First-principles data

r²SCAN+rVV10 gives the reaction Si-H + NH3 → Si-NH2 + H2 of one molecule with one Si-H bond in amorphous silicon nitride with excess silicon and 13 at.% incorporated H (SiN:H, simulated as Si$_{52}$N$_{56}$H$_{16}$) (at one 1.49 Å bond picked for a low product, with the attacked Si bonded to 1 H, 2 N and 1 Si, and the leaving H to 1 Si, at the transition state) (remark: the glass is a bond-switching model) a Bader charge on Si at the site of attack of 2.51 e, a q$_{Bader}$(leaving H) of -0.50 e, a net atomic charge of the molecule's N from Bader analysis of -1.50 e and a QTAIM charge of the transferred H atom of 0.35 e.

r²SCAN+rVV10 gives the reaction Si-C + HCl → Si-Cl + H-C of one molecule with one Si-C bond in amorphous hydrogenated silicon carbide (a-SiC:H) containing 42 at.% hydrogen (Si$_{40}$C$_{44}$H$_{60}$ model) (at one 1.95 Å bond picked as typical, with the attacked Si bonded to 1 H and 3 C, and the leaving C to 4 Si at angles of 108°, 109° and 110° to the bond, with the molecule beside it, before it reacts) (remark: the glass is a bond-switching model) a Bader charge on Si at the site of attack of 2.70 e, a q$_{Bader}$(leaving C) of -2.62 e, a net atomic charge of the molecule's Cl from Bader analysis of -0.36 e and a QTAIM charge of the transferred H atom of 0.31 e.